Simulation summary

r2SCAN ΔSCF gives a Ga atom (with a share of the trapped electrons; neighbours O at 1.86, 1.87 and 1.89 Å; nearest metal Zn at 2.50 Å; 1.62 Å from the defect) at an O vacancy (charge 0; the missing O was bonded to 2 In, 1 Ga and 1 Zn; nearest metals Zn at 1.5 Å, Ga at 1.6 Å, In at 2.3 Å, In at 2.6 Å and Zn at 3.8 Å) in low-density amorphous structure of InGaZnO₄ at 5.53 grams per cubic centimetre (remark: not checked against measurements; a learned potential made the glass) a Ga 2p binding energy relative to the average for gallium in the defect-free film of -0.37 eV.